We ran r²SCAN+rVV10 on cubic cesium magnesium iodide (CsMgI₃) (Pm3̄m, No. 221) and found that its ΔE_f is -1.43 eV per atom.
When monoclinic Co₃Fe₆Ge₃O₁₆ (Cm, No. 8) is calculated with r²SCAN+U, the ΔE_f is -1.63 eV per atom.
When orthorhombic KAg₂SbSe₄ (I222, No. 23) is calculated with DFT-PBE, the ΔE_f is -0.37 eV per atom.
When rhombohedral RbFeF₆ (R3̄, No. 148) is calculated with r²SCAN+U, the ΔE_f is -2.26 eV per atom.
We ran DFT-r2SCAN on tetragonal TaIr₇ (P4/mmm, No. 123) and found that its ΔE_f is -0.35 eV per atom.
When rhombohedral Co₉Ni (R3̄m, No. 166) is calculated with DFT-r2SCAN, the ΔE_f is 0.01 eV per atom.
We ran DFT-r2SCAN on monoclinic NaSrOsTcO₆ (P2₁, No. 4) and found that its ΔE_f is -1.93 eV per atom.
When tetragonal Na₂WS₄ (P4̄2₁c, No. 114) is calculated with DFT-PBE, the ΔE_f is -0.85 eV per atom.
When rhombohedral V₄GeB₄C (R3m, No. 160) is calculated with DFT-r2SCAN, the ΔE_f is -0.64 eV per atom.
When orthorhombic MgIr₅Zn₂B₂ (Cmmm, No. 65) is calculated with DFT-r2SCAN, the ΔE_f is -0.37 eV per atom.
When W4Si8N16Se3 (Pc) is calculated with r²SCAN+rVV10, the ΔE_f is -1.04 eV per atom.
We ran DFT-r2SCAN on orthorhombic Li₄BN₂(N₃) (Cmmm, No. 65) and found that its ΔE_f is -0.60 eV per atom.
When tetragonal IrAu₃Zn₄ (I4/mmm, No. 139) is calculated with DFT-r2SCAN, the ΔE_f is -0.23 eV per atom.
When durangite (NaAl(AsO₄)F) is calculated with DFT-r2SCAN, the ΔE_f is -2.45 eV per atom.
When triclinic CrV₃O₆ (P1, No. 1) is calculated with r²SCAN+U, the ΔE_f is -2.48 eV per atom.
We ran DFT-PBE on tetragonal VIr₈ (I4/mmm, No. 139) and found that its ΔE_f is -0.21 eV per atom.
When tetragonal Bi₄CuCoO₈ (P4/n, No. 85) is calculated with r²SCAN+U, the ΔE_f is -1.28 eV per atom.
When orthorhombic KB₅C (Ima2, No. 46) is calculated with DFT-PBE, the ΔE_f is -0.11 eV per atom.
When K2ThF6 (P-62m) is calculated with PBE0, the ΔE_f is -3.77 eV per atom.
We ran DFT-r2SCAN on ullmannite-type IrSbS and found that its ΔE_f is -0.59 eV per atom.
We ran DFT-r2SCAN on tetragonal Cr₃CAs (I4/mcm, No. 140) and found that its ΔE_f is -0.07 eV per atom.
When triclinic NaH₂BS₃O₁₂ (P1, No. 1) is calculated with r²SCAN+rVV10, the ΔE_f is -1.57 eV per atom.
When orthorhombic potassium peroxide (K₂O₂) (Cmce, No. 64) is calculated with DFT-r2SCAN, the ΔE_f is -1.18 eV per atom. In experiments on it, the formation enthalpy is -495.8 kJ/mol (298 K).
We ran DFT-r2SCAN on orthorhombic CeB₂C₂ (Pbam, No. 55) and found that its ΔE_f is -0.42 eV per atom.